* amorphous SiO2 film surface with an areal OH density of 4.1/nm², reaction O-H* + MoO2Cl2 → O-MoO2Cl* + HCl at a full inhibitor layer of pivalic acid (bound by tBuCOOH + OH* → C5H9O2* + H2O; 2.8 per nm²), lateral cell area: 1.45 nm²: ωB97M-V//r²SCAN+rVV10 (remark: not checked against measurements; one patch of a glass that a learned potential made; the slab has a lower form) transition-state energy (relative to the separated reactants) 0.02 eV, activation barrier (from the adsorbed state) 0.72 eV, reaction energy (from the separated reactants to the adsorbed products) -0.26 eV, reaction energy (from the separated reactants to the separated products) -0.31 eV